Simulation summary

Q: What does r²SCAN + SOC give for holes in the valence band of K4PdP2S8 [P-1]?
A: The thermopower at room temperature for a doping level of 1e+18 cm⁻³ is 687 μV/K, the thermopower at room temperature for a doping level of 1e+19 cm⁻³ is 489 μV/K, the thermopower at room temperature for a doping level of 1e+20 cm⁻³ is 292 μV/K and the thermopower at room temperature for a doping level of 1e+21 cm⁻³ is 109 μV/K.

Q: What does r²SCAN + SOC give for holes in the valence band of Li2Nb4O11 [C2/m] (remark: The holes are so heavy that they may hop rather than move in bands, which the calculation assumes)?
A: The thermopower at room temperature for a doping level of 1e+18 cm⁻³ is 742 μV/K, the thermopower at room temperature for a doping level of 1e+19 cm⁻³ is 543 μV/K, the thermopower at room temperature for a doping level of 1e+20 cm⁻³ is 343 μV/K and the thermopower at room temperature for a doping level of 1e+21 cm⁻³ is 130 μV/K.

Q: What does r²SCAN + SOC give for conduction electrons in strontium hafnate (SrHfO3) [P4/mbm]?
A: The thermopower at room temperature for a doping level of 1e+18 cm⁻³ is -428 μV/K, the thermopower at room temperature for a doping level of 1e+19 cm⁻³ is -238 μV/K, the thermopower at room temperature for a doping level of 1e+20 cm⁻³ is -100 μV/K and the thermopower at room temperature for a doping level of 1e+21 cm⁻³ is -33 μV/K.

Task: estimate the HSE06 + SOC result for holes in the valence band of Sr3Se2S [Immm].
Answer: thermopower at room temperature for a doping level of 1e+18 cm⁻³ 486 μV/K, thermopower at room temperature for a doping level of 1e+19 cm⁻³ 295 μV/K, thermopower at room temperature for a doping level of 1e+20 cm⁻³ 135 μV/K and thermopower at room temperature for a doping level of 1e+21 cm⁻³ 41 μV/K